Simulation summary

With r²SCAN, we obtain for Ti2Ni2Cu2Al9 (P3m1) a D(E) averaged from about 0.4 eV below to about 0.4 eV above E<sub>F</sub> of 0.446 states/eV per atom.